PET-OMat-S (machine-learned potential) run on NiAg₇Al₈ [Pm3̄m] (remark: doubtful: the cell and its end members may not have kept one structure) finished: enthalpy of mixing ΔH_mix from the Pm3̄m end members NiAl and AgAl = 15.24 meV/atom